Relaxed structures from a DFT study of an O dangling bond (backed by three Hf) near the interface of amorphous HfO2 on monolayer MoS2

They can include metastable forms and reference structures, such as a clean host or a free molecule. Learned potentials proposed many of the starting structures, and made any amorphous part.

A reaction's end (H9Hf46Mo16O96S32, charge +1), relaxed in r2SCAN+rVV10:
199
Lattice="12.6898 0 0 0 10.9897 0 0 0 19.6023" pbc="T T T"
S 7.728 1.235 1.523
S 10.939 1.234 1.544
S 9.348 3.969 1.526
S 12.537 3.969 1.538
S 1.429 6.718 1.549
S 10.938 6.71 1.507
S 9.347 9.494 1.532
S 12.544 9.474 1.514
S 1.419 1.227 1.557
S 4.561 1.231 1.571
S 2.994 3.969 1.591
S 6.138 3.979 1.551
S 4.553 6.734 1.598
S 7.726 6.704 1.566
S 3.012 9.48 1.563
S 6.151 9.472 1.578
Mo 2.987 0.311 3.133
Mo 6.159 0.317 3.115
Mo 9.328 0.328 3.081
Mo 12.516 0.301 3.097
Mo 1.407 3.052 3.131
Mo 4.58 3.057 3.136
Mo 7.749 3.067 3.079
Mo 10.935 3.072 3.093
Mo 2.991 5.805 3.14
Mo 6.156 5.803 3.121
Mo 9.343 5.805 3.075
Mo 12.52 5.807 3.087
Mo 1.419 8.55 3.098
Mo 10.948 8.548 3.054
Mo 4.58 8.558 3.142
Mo 7.75 8.553 3.097
S 7.75 1.246 4.648
S 10.904 1.235 4.642
S 9.339 3.985 4.64
S 10.918 6.725 4.615
S 9.36 9.456 4.601
S 12.516 9.45 4.627
S 1.377 1.209 4.672
S 4.579 1.222 4.692
S 2.998 3.973 4.702
S 6.186 3.972 4.669
S 12.505 3.996 4.657
S 1.397 6.726 4.673
S 4.588 6.72 4.693
S 7.768 6.724 4.651
S 2.982 9.461 4.687
S 6.185 9.473 4.686
H 9.018 10.118 6.681
H 11.229 7.463 6.988
H 8.997 3.408 7.14
O 2.461 2.052 7.211
O 12.039 2.597 7.33
O 11.89 10.684 7.26
O 9.134 10.807 7.346
H 6.265 5.447 7.418
O 12.113 7.538 7.367
Hf 10.71 1.209 7.541
O 6.66 6.328 7.546
O 1.57 4.785 7.588
O 3.616 6.659 7.596
O 5.309 3.905 7.775
O 4.288 9.828 7.814
O 8.923 2.828 7.919
O 1.887 9.808 7.965
Hf 3.575 4.767 8.238
Hf 3.078 0.545 8.315
O 5.151 1.12 8.261
Hf 1.019 2.876 8.322
O 11.008 5.002 8.341
Hf 12.641 9.313 8.401
Hf 0.087 5.847 8.543
O 7.538 9.007 8.46
Hf 6.567 2.616 8.647
Hf 3.238 8.249 8.622
Hf 5.957 10.241 8.843
O 1.285 7.53 9.043
Hf 7.172 7.082 9.24
O 7.488 0.698 9.256
O 1.011 1.143 9.295
O 10.453 0.74 9.446
O 9.081 6.447 9.39
O 10.679 8.871 9.391
Hf 9.077 10.09 9.398
O 2.971 3.228 9.552
O 7.453 4.416 9.554
Hf 9.586 4.409 9.59
O 5.269 8.118 9.57
O 0.607 4.293 9.906
O 3.665 5.605 10.121
O 3.138 0.218 10.323
O 12.16 6.578 10.42
O 0.431 9.722 10.358
O 5.936 2.561 10.522
O 11.118 3.209 10.567
O 3.029 8.324 10.764
O 8.409 8.57 10.827
O 5.77 10.608 10.778
Hf 10.171 7.371 10.889
O 8.549 2.673 11.023
O 6.48 6.254 11.079
Hf 1.137 0.548 11.185
Hf 0.879 7.94 11.15
Hf 10.3 1.594 11.325
Hf 4.598 6.999 11.291
O 8.881 10.947 11.33
Hf 7.098 1.089 11.419
Hf 2.876 4.053 11.387
O 10.229 5.359 11.352
Hf 6.815 4.195 11.536
Hf 12.174 4.715 11.603
O 1.484 5.537 11.932
Hf 4.018 10.229 11.855
O 1.732 2.36 12.07
O 11.614 8.319 12.081
O 12.021 0.767 12.235
O 4.835 4.312 12.245
O 5.209 8.637 12.475
O 2.062 10.307 12.502
Hf 8.246 9.328 12.754
O 9.271 7.423 12.939
O 8.174 4.708 13.018
O 1.439 7.967 13.044
O 4.518 0.656 13.067
O 6.834 2.469 13.053
O 3.721 6.62 13.133
O 7.124 10.918 13.178
O 9.789 1.715 13.319
O 12.267 3.65 13.359
O 12.166 6.2 13.573
O 9.916 9.826 13.633
O 2.731 4.098 13.65
Hf 1.787 6.148 13.962
Hf 11.106 7.965 13.955
Hf 1.272 2.669 14.109
Hf 11.152 0.389 14.165
O 5.984 6.002 14.168
Hf 8.514 3.053 14.283
Hf 8.015 6.332 14.346
Hf 5.015 7.812 14.334
O 7.16 8.348 14.345
Hf 5.896 0.967 14.433
Hf 4.599 4.524 14.397
Hf 1.599 9.537 14.384
O 12.217 9.601 14.614
O 1.647 0.621 14.658
O 3.57 9.22 14.832
O 4.769 2.579 15.116
Hf 11.528 4.903 15.126
O 9.949 6.308 15.106
O 12.397 1.84 15.34
O 0.891 4.697 15.297
O 10.184 3.385 15.425
O 1.421 7.607 15.386
O 7.789 4.571 15.491
O 3.429 5.902 15.453
O 7.537 1.817 15.586
O 5.816 10.406 15.702
O 10.13 0.618 15.836
O 2.217 2.709 16.079
O 9.358 8.947 16.2
O 11.879 6.888 16.255
O 7.789 6.954 16.435
O 5.26 7.907 16.359
O 5.25 4.572 16.589
Hf 7.114 9.003 16.591
O 1.593 9.781 16.643
Hf 1.243 0.837 16.707
Hf 3.895 9.619 16.853
Hf 11.208 2.27 17.019
Hf 4.189 2.582 17.076
O 11.79 4.301 17.122
Hf 10.028 7.258 17.055
Hf 0.783 7.87 17.189
O 3.31 0.638 17.258
Hf 1.194 4.128 17.259
Hf 7.138 5.122 17.291
O 12.06 0.263 17.431
Hf 3.776 6.107 17.42
Hf 10.207 10.425 17.445
Hf 7.69 1.646 17.574
O 8.044 10.576 17.675
O 1.534 6.084 17.793
O 3.041 8.022 17.771
O 5.736 1.719 17.932
O 0.484 2.381 17.975
O 3.188 4.148 18.021
O 11.265 8.62 17.982
O 9.752 1.481 18.188
O 7.801 3.532 18.17
O 9.111 5.816 18.25
O 5.564 9.562 18.154
O 5.639 6.2 18.486
H 5.769 10.425 18.543
O 8.128 8.248 18.587
H 9.512 5.066 18.708
H 5.766 7.048 18.929
H 8.036 7.447 19.144
H 8.105 9.02 19.179

A reaction's end (H9Hf46Mo16O96S32, charge +1), relaxed in r2SCAN+rVV10:
199
Lattice="12.6898 0 0 0 10.9897 0 0 0 19.6023" pbc="T T T"
S 10.887 6.943 1.503
S 7.691 6.962 1.521
S 9.297 9.721 1.513
S 12.497 9.719 1.505
S 1.377 1.474 1.565
S 4.524 1.482 1.584
S 7.686 1.517 1.591
S 10.887 1.479 1.555
S 2.953 4.213 1.603
S 6.111 4.218 1.577
S 9.293 4.2 1.56
S 12.483 4.199 1.556
S 1.381 6.953 1.553
S 4.518 6.98 1.597
S 2.965 9.726 1.569
S 6.087 9.722 1.59
Mo 10.899 8.789 3.035
Mo 12.47 0.542 3.096
Mo 2.942 0.56 3.14
Mo 6.114 0.563 3.133
Mo 9.284 0.557 3.083
Mo 1.363 3.292 3.143
Mo 4.538 3.304 3.149
Mo 7.704 3.322 3.131
Mo 10.885 3.308 3.117
Mo 2.95 6.049 3.143
Mo 12.466 6.044 3.09
Mo 6.123 6.058 3.115
Mo 9.287 6.056 3.069
Mo 1.367 8.79 3.093
Mo 4.529 8.802 3.146
Mo 7.704 8.794 3.07
S 10.859 1.452 4.646
S 7.724 6.982 4.64
S 10.867 6.974 4.601
S 9.313 9.681 4.577
S 12.462 9.685 4.608
S 1.337 1.451 4.67
S 4.533 1.468 4.697
S 7.714 1.475 4.676
S 2.953 4.216 4.703
S 6.131 4.241 4.685
S 9.303 4.249 4.663
S 12.458 4.234 4.669
S 1.35 6.965 4.665
S 4.549 6.966 4.688
S 2.931 9.705 4.679
S 6.146 9.708 4.68
H 9.049 10.089 6.706
H 11.159 7.405 7.135
O 2.474 1.997 7.178
H 9.059 3.4 7.166
O 11.885 10.635 7.244
O 12.077 2.552 7.298
O 9.141 10.799 7.35
H 6.301 5.41 7.429
O 12.091 7.486 7.372
O 6.707 6.291 7.521
Hf 10.729 1.18 7.575
O 1.587 4.741 7.589
O 3.631 6.611 7.58
O 5.317 3.854 7.749
O 4.298 9.764 7.8
O 8.971 2.786 7.915
O 1.895 9.747 7.938
O 5.153 1.064 8.231
Hf 3.594 4.721 8.25
Hf 3.087 0.479 8.301
Hf 1.041 2.831 8.333
O 11.006 4.963 8.331
Hf 12.649 9.264 8.409
O 7.557 8.959 8.462
Hf 0.093 5.794 8.565
Hf 3.253 8.189 8.636
Hf 6.576 2.565 8.652
Hf 5.967 10.188 8.838
O 1.29 7.487 9.039
O 7.483 0.661 9.229
O 1.035 1.081 9.273
Hf 7.187 7.024 9.254
O 9.101 6.415 9.411
O 10.69 8.829 9.39
Hf 9.084 10.043 9.411
O 10.485 0.678 9.453
O 2.971 3.172 9.535
O 7.453 4.388 9.533
Hf 9.59 4.385 9.609
O 5.283 8.06 9.566
O 0.594 4.228 9.897
O 3.682 5.544 10.122
O 3.161 0.135 10.296
O 0.445 9.673 10.348
O 12.182 6.515 10.428
O 5.921 2.522 10.504
O 11.114 3.176 10.558
O 3.052 8.251 10.77
O 8.43 8.526 10.842
O 5.784 10.553 10.769
Hf 10.204 7.336 10.934
O 8.543 2.645 10.984
O 6.493 6.21 11.084
Hf 1.161 0.491 11.179
Hf 0.873 7.895 11.176
Hf 10.293 1.561 11.316
Hf 4.603 6.924 11.329
O 8.854 10.927 11.302
Hf 7.081 1.051 11.428
Hf 2.906 3.977 11.415
O 10.247 5.32 11.375
Hf 6.825 4.147 11.541
Hf 12.187 4.649 11.637
Hf 4.033 10.152 11.844
O 1.502 5.434 11.948
O 1.79 2.28 12.066
O 11.646 8.239 12.099
O 12.046 0.754 12.172
O 4.853 4.282 12.243
O 5.247 8.578 12.478
O 2.071 10.223 12.481
Hf 8.256 9.286 12.766
O 4.541 0.591 13.034
O 6.843 2.435 13.012
O 8.183 4.67 13.014
O 9.287 7.38 12.973
O 1.505 7.86 13.037
O 3.765 6.544 13.184
O 7.136 10.874 13.187
O 9.809 1.693 13.287
O 12.316 3.554 13.352
O 9.964 9.835 13.475
O 2.767 4.016 13.655
O 12.196 6.123 13.67
Hf 1.775 6.051 13.997
Hf 11.07 7.918 14.046
Hf 11.203 0.338 14.101
Hf 1.324 2.583 14.13
O 6.024 5.947 14.207
Hf 8.53 3.007 14.264
Hf 4.627 4.47 14.435
Hf 8.072 6.269 14.379
Hf 5.074 7.767 14.354
O 7.217 8.301 14.412
Hf 1.604 9.43 14.377
Hf 5.882 0.849 14.459
O 12.273 9.59 14.49
O 1.718 0.522 14.655
O 3.536 9.024 14.846
O 4.774 2.492 15.11
O 9.995 6.157 15.135
Hf 11.55 4.778 15.223
O 12.459 1.748 15.34
O 0.925 4.539 15.333
O 1.293 7.501 15.387
O 7.489 1.816 15.515
O 10.182 3.255 15.468
O 7.822 4.514 15.5
O 3.393 5.763 15.501
O 5.641 10.252 15.647
O 10.22 0.545 15.78
O 10.075 8.677 15.774
O 2.269 2.576 16.104
O 5.247 7.75 16.396
O 11.944 6.486 16.527
O 7.866 6.889 16.474
O 5.288 4.478 16.599
O 1.634 9.645 16.639
Hf 1.291 0.689 16.703
Hf 7.121 8.842 16.661
Hf 3.889 9.48 16.842
O 8.105 10.554 16.816
Hf 11.222 2.042 17.027
Hf 4.228 2.442 17.076
O 11.838 4.024 17.188
Hf 10.084 7.146 17.15
O 3.339 0.504 17.297
Hf 1.227 3.954 17.297
Hf 7.198 5.035 17.313
Hf 0.787 7.688 17.261
Hf 10.213 10.121 17.297
O 12.068 0.095 17.372
Hf 3.802 5.972 17.45
Hf 7.738 1.516 17.473
O 3.06 7.887 17.823
O 5.793 1.519 17.899
O 1.625 5.891 17.875
O 0.564 2.162 18.024
O 11.58 8.461 17.968
O 7.827 3.391 18.123
O 3.255 3.963 18.07
O 8.883 8.626 18.085
O 5.644 9.488 18.147
O 9.72 1.201 18.176
O 9.155 5.619 18.248
H 5.765 10.415 18.419
O 5.676 6.054 18.547
H 9.558 4.807 18.574
H 5.862 6.891 18.989
H 7.784 10.567 18.966
H 7.462 0.093 19.412

A reaction's end (H9Hf46Mo16O96S32, charge +1), relaxed in r2SCAN+rVV10:
199
Lattice="12.6898 0 0 0 10.9897 0 0 0 19.6023" pbc="T T T"
S 7.556 1.447 1.539
S 5.968 4.184 1.536
S 1.226 6.928 1.531
S 4.372 6.949 1.549
S 7.561 6.946 1.517
S 10.741 6.918 1.528
S 2.812 9.701 1.533
S 12.33 9.701 1.525
S 1.217 1.447 1.561
S 4.376 1.448 1.551
S 10.739 1.458 1.58
S 2.793 4.182 1.568
S 9.163 4.176 1.556
S 12.329 4.179 1.556
S 5.965 9.706 1.558
S 9.135 9.731 1.564
Mo 2.798 0.53 3.115
Mo 5.968 0.537 3.109
Mo 9.134 0.544 3.119
Mo 12.325 0.522 3.112
Mo 1.216 3.27 3.133
Mo 4.391 3.275 3.11
Mo 7.557 3.28 3.095
Mo 10.743 3.288 3.132
Mo 2.806 6.022 3.106
Mo 5.976 6.028 3.08
Mo 9.142 6.027 3.081
Mo 12.33 6.022 3.097
Mo 1.228 8.763 3.076
Mo 4.387 8.778 3.102
Mo 7.549 8.77 3.086
Mo 10.742 8.763 3.064
S 5.98 4.209 4.647
S 7.558 6.945 4.636
S 10.721 6.94 4.625
S 9.149 9.655 4.609
S 12.332 9.652 4.618
S 1.204 1.425 4.674
S 4.386 1.446 4.673
S 10.722 1.438 4.678
S 7.543 1.46 4.672
S 2.821 4.196 4.679
S 9.135 4.212 4.663
S 12.328 4.216 4.68
S 1.229 6.943 4.654
S 4.402 6.941 4.65
S 2.797 9.676 4.658
S 5.976 9.687 4.666
H 9.002 10.119 6.696
H 11.248 7.441 6.972
H 9.008 3.399 7.146
O 2.509 2.055 7.212
O 12.058 2.582 7.322
O 11.897 10.683 7.258
H 6.306 5.409 7.418
O 12.131 7.523 7.356
O 9.153 10.788 7.375
Hf 10.716 1.207 7.549
O 6.733 6.276 7.541
O 1.6 4.768 7.599
O 3.652 6.605 7.645
O 5.343 3.866 7.792
O 4.32 9.806 7.803
O 8.947 2.808 7.918
O 1.91 9.799 7.944
Hf 3.117 0.535 8.305
O 5.194 1.088 8.257
Hf 1.036 2.857 8.317
Hf 3.603 4.707 8.267
O 11.021 4.996 8.317
Hf 12.66 9.301 8.377
Hf 0.109 5.826 8.546
O 7.591 8.96 8.478
Hf 3.252 8.236 8.595
Hf 6.612 2.584 8.651
Hf 6.001 10.198 8.827
O 1.295 7.526 9.034
Hf 7.232 7.02 9.244
O 7.517 0.662 9.266
O 1.044 1.117 9.28
O 9.142 6.43 9.42
O 10.729 8.836 9.412
Hf 9.125 10.045 9.41
O 10.476 0.711 9.451
O 5.322 8.077 9.539
O 2.98 3.173 9.579
O 7.5 4.402 9.559
Hf 9.633 4.401 9.589
O 0.567 4.25 9.86
O 3.748 5.501 10.165
O 3.173 0.186 10.312
O 0.438 9.722 10.334
O 5.976 2.532 10.525
O 12.226 6.536 10.451
O 11.134 3.178 10.569
O 3.073 8.299 10.712
O 5.802 10.548 10.766
Hf 10.246 7.34 10.945
O 8.471 8.52 10.857
O 8.567 2.642 11.024
O 6.519 6.211 11.091
Hf 0.887 7.962 11.143
Hf 1.171 0.521 11.165
Hf 4.641 6.982 11.229
Hf 10.321 1.567 11.322
O 8.903 10.913 11.335
Hf 7.12 1.044 11.414
Hf 3.01 3.947 11.446
O 10.281 5.327 11.372
Hf 6.893 4.151 11.555
Hf 12.23 4.651 11.613
Hf 4.051 10.191 11.839
O 1.548 5.34 11.949
O 1.811 2.277 12.093
O 11.666 8.272 12.136
O 12.055 0.752 12.213
O 4.944 4.178 12.306
O 5.222 8.578 12.482
O 2.079 10.22 12.456
Hf 8.293 9.285 12.753
O 4.556 0.651 13.015
O 9.324 7.38 13.007
O 1.57 7.844 12.98
O 6.907 2.417 13.066
O 8.245 4.671 13.066
O 3.791 6.474 13.065
O 7.14 10.849 13.173
O 9.831 1.703 13.312
O 12.343 3.571 13.376
O 12.236 6.145 13.624
O 9.959 9.804 13.596
O 2.832 3.978 13.697
Hf 1.843 6.022 13.935
Hf 11.2 0.342 14.132
Hf 1.35 2.568 14.125
Hf 11.124 7.936 14.084
O 6.086 5.927 14.192
Hf 8.58 3.013 14.316
Hf 4.995 7.665 14.284
Hf 1.651 9.423 14.331
Hf 5.924 0.922 14.403
Hf 4.702 4.43 14.426
Hf 8.112 6.287 14.394
O 7.211 8.308 14.38
O 12.319 9.592 14.516
O 1.74 0.51 14.659
O 3.612 9.107 14.803
O 4.813 2.491 15.155
Hf 11.629 4.819 15.154
O 10.037 6.207 15.176
O 0.993 4.557 15.324
O 1.477 7.498 15.308
O 12.459 1.707 15.351
O 3.541 5.848 15.425
O 10.251 3.309 15.459
O 7.54 1.798 15.584
O 7.9 4.576 15.56
O 5.706 10.375 15.671
O 10.133 0.601 15.78
O 10.183 8.751 15.997
O 2.272 2.541 16.105
O 12.062 6.64 16.346
O 5.285 7.797 16.303
Hf 7.005 8.93 16.467
O 5.365 4.515 16.603
O 7.967 7.067 16.604
O 1.698 9.631 16.633
Hf 1.274 0.669 16.694
Hf 3.92 9.514 16.814
Hf 11.246 2.14 17.004
Hf 4.249 2.383 17.105
O 11.887 4.125 17.154
Hf 10.268 7.107 17.169
Hf 1.074 7.644 17.204
O 3.337 0.498 17.305
Hf 1.275 3.931 17.281
Hf 10.183 10.319 17.345
O 8.057 10.431 17.332
O 12.058 0.042 17.404
Hf 7.263 5.104 17.363
Hf 3.906 5.905 17.422
Hf 7.723 1.561 17.551
O 1.762 5.847 17.813
O 3.156 7.862 17.753
O 5.795 1.518 17.971
O 0.524 2.173 17.978
O 3.313 3.928 18.035
O 5.648 9.381 18.118
O 9.748 1.338 18.16
O 7.781 3.435 18.176
O 9.242 5.628 18.222
O 11.999 8.1 18.25
O 5.723 6.14 18.511
O 9.611 8.592 18.561
H 5.857 10.22 18.556
H 9.615 4.872 18.692
H 5.843 6.982 18.968
H 8.754 8.564 18.995
H 11.893 8.548 19.1

A reaction's end (H9Hf46Mo16O96S32, charge +1), relaxed in r2SCAN+rVV10:
199
Lattice="12.6898 0 0 0 10.9897 0 0 0 19.6023" pbc="T T T"
S 7.638 1.198 1.539
S 9.252 3.946 1.542
S 7.64 6.703 1.538
S 10.842 6.696 1.529
S 1.319 1.205 1.588
S 4.459 1.204 1.585
S 10.841 1.228 1.597
S 2.888 3.948 1.606
S 12.437 3.95 1.569
S 6.045 3.952 1.552
S 1.329 6.701 1.584
S 4.455 6.708 1.605
S 6.048 9.442 1.594
S 9.217 9.435 1.564
S 12.46 9.444 1.575
S 2.905 9.454 1.598
Mo 6.06 0.29 3.124
Mo 9.229 0.289 3.098
Mo 12.419 0.283 3.132
Mo 4.483 3.034 3.14
Mo 7.649 3.039 3.083
Mo 10.832 3.061 3.123
Mo 6.071 5.783 3.111
Mo 9.235 5.79 3.075
Mo 12.416 5.787 3.114
Mo 1.323 8.523 3.145
Mo 7.643 8.521 3.111
Mo 10.836 8.529 3.082
Mo 2.887 0.292 3.161
Mo 1.31 3.03 3.158
Mo 2.895 5.779 3.158
Mo 4.48 8.532 3.159
S 9.227 3.975 4.646
S 10.808 6.7 4.631
S 9.246 9.427 4.627
S 1.289 1.195 4.7
S 4.489 1.205 4.697
S 7.652 1.218 4.653
S 10.801 1.215 4.661
S 2.909 3.945 4.709
S 6.091 3.953 4.66
S 12.407 3.976 4.678
S 1.304 6.691 4.697
S 4.506 6.687 4.693
S 7.665 6.694 4.652
S 2.897 9.44 4.71
S 6.083 9.45 4.696
S 12.406 9.431 4.657
H 9.042 10.128 6.702
H 11.154 7.475 7.136
O 2.464 2.058 7.168
H 9.05 3.452 7.158
O 11.908 10.698 7.241
O 12.072 2.607 7.291
O 9.155 10.842 7.339
H 6.296 5.488 7.436
O 12.089 7.556 7.363
O 6.694 6.373 7.531
Hf 10.733 1.227 7.563
O 1.592 4.81 7.574
O 3.628 6.693 7.581
O 5.321 3.937 7.752
O 4.306 9.847 7.797
O 8.961 2.849 7.916
O 1.904 9.826 7.943
O 5.159 1.147 8.234
Hf 3.093 0.559 8.302
Hf 1.04 2.901 8.32
Hf 3.598 4.801 8.252
O 11.014 5.031 8.318
Hf 12.657 9.329 8.41
O 7.559 9.036 8.459
Hf 0.098 5.866 8.553
Hf 3.26 8.273 8.635
Hf 6.583 2.644 8.651
Hf 5.973 10.268 8.84
O 1.294 7.561 9.031
O 7.492 0.737 9.224
O 1.041 1.163 9.277
Hf 7.196 7.104 9.258
O 10.49 0.745 9.447
O 9.11 6.49 9.404
O 10.698 8.901 9.388
Hf 9.089 10.113 9.408
O 2.976 3.253 9.53
O 7.46 4.47 9.532
Hf 9.598 4.457 9.6
O 5.29 8.145 9.569
O 0.599 4.306 9.883
O 3.699 5.623 10.122
O 3.169 0.219 10.298
O 0.455 9.748 10.348
O 12.186 6.592 10.417
O 5.932 2.603 10.507
O 11.123 3.249 10.55
O 3.057 8.331 10.768
O 8.436 8.601 10.836
O 5.795 10.639 10.771
Hf 10.211 7.41 10.932
O 8.553 2.722 10.981
O 6.503 6.294 11.087
Hf 1.165 0.57 11.18
Hf 0.879 7.967 11.172
O 8.862 0.014 11.298
Hf 10.305 1.634 11.31
Hf 4.612 7.01 11.328
Hf 7.095 1.134 11.427
Hf 2.922 4.059 11.411
O 10.254 5.392 11.368
Hf 6.835 4.231 11.539
Hf 12.198 4.728 11.621
Hf 4.044 10.241 11.846
O 1.519 5.521 11.932
O 1.799 2.364 12.061
O 11.653 8.318 12.093
O 12.05 0.83 12.18
O 4.868 4.369 12.244
O 5.258 8.665 12.475
O 2.086 10.314 12.483
Hf 8.268 9.369 12.76
O 4.554 0.678 13.04
O 6.854 2.517 13.017
O 8.188 4.757 13.017
O 9.296 7.464 12.969
O 1.518 7.953 13.027
O 3.779 6.637 13.185
O 7.151 10.961 13.189
O 9.816 1.781 13.281
O 12.33 3.647 13.34
O 9.976 9.918 13.469
O 2.785 4.103 13.648
O 12.212 6.216 13.645
Hf 1.794 6.141 13.985
Hf 11.084 8.009 14.041
Hf 11.198 0.429 14.114
Hf 1.336 2.669 14.119
O 6.033 6.039 14.214
Hf 8.541 3.1 14.262
Hf 4.639 4.56 14.437
Hf 8.08 6.36 14.381
Hf 5.092 7.863 14.354
O 7.229 8.396 14.408
Hf 1.623 9.519 14.375
Hf 5.9 0.948 14.456
O 12.285 9.677 14.496
O 1.736 0.612 14.652
O 3.573 9.151 14.846
O 4.794 2.586 15.12
O 10.004 6.245 15.122
Hf 11.572 4.873 15.187
O 12.461 1.837 15.307
O 0.944 4.629 15.316
O 10.198 3.357 15.448
O 1.354 7.596 15.372
O 7.511 1.901 15.524
O 7.828 4.6 15.51
O 3.41 5.854 15.5
O 5.703 10.362 15.671
O 10.172 0.648 15.779
O 10.053 8.781 15.771
O 2.279 2.667 16.099
O 11.972 6.612 16.439
O 5.277 7.869 16.397
O 7.876 6.99 16.467
O 5.293 4.577 16.608
O 1.652 9.738 16.638
Hf 1.296 0.781 16.689
Hf 7.137 8.945 16.683
Hf 3.912 9.58 16.85
Hf 11.227 2.156 17.002
Hf 4.239 2.532 17.085
Hf 10.11 7.225 17.129
O 8.085 10.672 17.055
O 11.853 4.14 17.162
Hf 0.809 7.783 17.238
O 12.066 0.189 17.312
O 3.35 0.599 17.296
Hf 1.236 4.045 17.284
Hf 7.196 5.156 17.318
Hf 10.208 10.215 17.281
Hf 7.747 1.68 17.487
Hf 3.806 6.056 17.452
O 3.081 7.98 17.818
O 5.802 1.623 17.924
O 1.627 5.985 17.86
O 0.561 2.256 18.007
O 11.614 8.518 17.952
O 3.258 4.058 18.072
O 8.922 8.684 18.084
O 9.73 1.44 18.178
O 7.76 3.535 18.201
O 9.187 5.697 18.218
O 5.666 9.579 18.17
O 5.683 6.184 18.54
H 5.83 10.496 18.454
H 9.576 4.884 18.559
H 5.85 7.039 18.954
H 11.035 10.034 19.293
H 10.692 10.711 19.388
